Calculated properties

DFT-PBEsol gives Ta3PdPt2 (P4/mmm) a formation enthalpy of -0.5 eV/atom.